Calculated properties

Compound	Space group	Case	Method	Remark	Result	expt.
MnFe2Ni9	Cmmm	-	DFT (PBEsol)	-	density of states within about 0.4 eV of the Fermi level 0.831 states/eV per atom; spin polarisation near the Fermi level -37.78 %; largest spin moment on one atom 3.264 μB	-
Ba₂LaMn₃O₇	#47	-	PBE+U	-	energy of formation -2.7 eV per atom	-
AlGa₂InO₆	#146	ε_biax = +1.2% in the (0001) plane	DFT (PBEsol)	-	mean electron mass 0.23 electron masses	-
MgZn₂	#12	-	DFT (PBE)	-	calculated band gap 0.0 eV	MgZn2 (phase not stated): band gap 0 eV (metallic, no gap)
VSnS4	-	sheet	DFT (LDA)	-	work function 5.9 eV	-
NiSbTe4	P2/m	+1.6% biaxial strain in the (010) plane, other dimensions held	DFT (LDA)	-	calculated band gap 0.0 eV	-
GeO₆ReSr₂	#164	-	SevenNet-l3i5 (machine-learned potential)	not the ground state	elastic constant C11 117.5 GPa; elastic constant C12 43.42 GPa; elastic constant C13 53.26 GPa; elastic constant C33 157.7 GPa; elastic constant C44 -23.47 GPa	-
α-quartz silicon dioxide	-	ε_biax = -1% in the (0001) plane	DFT (PBEsol)	-	strain normal to the (0001) plane 0.204 %	-
Pt₃S₂Se₄	#8	+2% strain along [001], no Poisson relaxation	DFT (LDA)	-	mean distance to the nearest neighbour 2.445 Å; shortest distance from S to its first shell of neighbours 2.403 Å; longest distance from S to its first shell of neighbours 2.415 Å	-
KLaO₆Sn₂	#121	-	DFT (PBEsol)	-	energy of formation -2.2 eV per atom	-
B2 nickel monoaluminide	-	-	CHGNet 0.3.0 (machine-learned potential)	-	bulk modulus 159 GPa	bulk modulus 166 GPa
AuCl₆Na₂Y	#225	-	SevenNet-0 (machine-learned potential)	-	lowest optical phonon at the zone centre (negative if imaginary) -101.9 cm⁻¹	-
Hf6TaSi7	C2/m	-	DFT (PBE)	-	volume 19 Å³ per atom	-
ZrMoSi4	P2	+0.8% uniaxial strain along [001]	DFT (PBE)	-	density of states within about 0.4 eV of the Fermi level 0.316 states/eV per atom; energy relative to the unstrained cell 0.704 meV/atom; uniaxial stress, positive in tension 1.921 GPa	-
MnO₆PtSr₂	#123	-	LAK	-	density of states within about 0.2 eV of the Fermi level 0.419 states/eV per atom; spin polarisation near the Fermi level 28.28 %	-
HfO₈Ti₂V	#35	-	PET-OMat-S (machine-learned potential)	-	lowest optical phonon at the zone centre (negative if imaginary) -80.08 cm⁻¹	-